r2SCAN gives LaRuSn [Pnma, orthorhombic] a formation energy per atom of -0.61 eV per atom.